First-principles data

At the B3LYP-D4/C-PCM with no outer waters level, aqueous [Ge(C2H4NO2)2(OH)2] (octahedral, singlet, ligand bound by 2 amine N and 2 carboxyl O; ligand, in any protonation state: glycinate) shows a shortest Ge–O bond distance to the ligand's carboxyl O of 1.969 Å, a maximum bond length d(Ge–O) to the ligand's carboxyl oxygen of 1.983 Å, a distance from the Ge center to the coordinated amine nitrogen of 2.037 Å and a Ge–OOH distance of 1.833 Å.